Calculated properties

ordered HfS₁.₇₅Se₀.₂₅ [P3m1, no. 156], biaxial ε∥ = -2.25%, (0001) plane / DFT-LDA / hole effective mass (harmonic mean over directions) 0.295 mₑ
CrCuTe₂ [P4̄m2, no. 115], -1% strain applied along the [100] axis / DFT (PBEsol) / magnetization M 0.75 Bohr magnetons per atom